Calculated properties

At the optB88-vdW//rev-vdW-DF2 level, Ru(10-11) with adsorbed CHCNCH (remark: the same calculation in rev-vdW-DF2 missed its lab check) shows a formation energy relative to CH4(g), NH3(g) and H2(g) of 3.54 eV.

At the ωB97M-V/C-PCM//B3LYP-D4 level, the aqueous cleavage of the Si-N bond of Si(OH)3-N(SiH3)2 (a cluster model of silicon nitride) by NH2OH (by its O) (plus 3 explicit H2O, etchant conc. 1 M, proceeding associatively) (remark: this method missed its lab check; the change with temperature is unreliable; ωB97M-V's Si-N barriers are far below those from measured etch rates) shows a per-bond log10 TST rate (rate in s⁻¹) for 1 M etchant at T = 80 °C of -1.5.